bare Mo(110) versus amorphous Al2O3 with 7.2 OH per nm², initial uptake of GaCl3 after the inhibitor (dimethylamino)trimethylsilane (100 Pa; a full layer wherever it stays), precursor at 10 Pa by transition-state theory on optB88-vdW//r2SCAN+rVV10 (no better than guessing on published processes) (remark: r2SCAN+rVV10 missed its lab check on sticking probabilities; first steps on ideal surfaces, not a film's selectivity; one patch of a glass that a learned potential made; the limits are for a further step that takes 1 s or no time; the slab has a lower form; this approach missed its lab check on selectivity; uptake on Mo(110) may be too high) => lower limit of log10 of the uptake rate on Mo(110) over that on Al2O3 (150 °C) 0.0, upper limit of log10 of the uptake rate on Mo(110) over that on Al2O3 (150 °C) 3.7